Simulation summary

- ScMn4Pd15 (space group P4/mmm): r2SCAN meta-GGA principal EFG component V_zz at the Sc site -0.12 ×10²¹ V/m², η_Q(Sc) 0.00, magnitude of the Sc quadrupole coupling constant 0.651 MHz, highest-frequency Sc NQR line 0.140 MHz